DFT results

crystal, symmetry, system, functional, density of states within about 0.4 eV of the Fermi level [states/eV per atom]
Sn3ZnZr5, P6_3/mcm, "Hg_Zn defect, substitution level 1/4", MS-B86bl, 0.722